Simulation summary

The reaction C3H8(g) → CH(CH3)2* + H* (dissociative adsorption; CH(CH3)2 goes to the Al atom and H to the N atom) at two top atoms that face each other across a trough (bare Al and bare N) on pristine (10-10) facet of AlN (1.23 nm² cell) was studied in r2SCAN+rVV10 (remark: charges from the smooth valence density), where its effective Bader charge at the TS geometry of the Al atom taking part in the reaction equals 2.39 e, its effective Bader charge at the TS geometry of the N atom taking part in the reaction equals -2.18 e, its effective Bader charge at the TS geometry of the C atom taking part in the reaction equals -0.49 e and its effective Bader charge at the TS geometry of the H atom taking part in the reaction equals 0.35 e.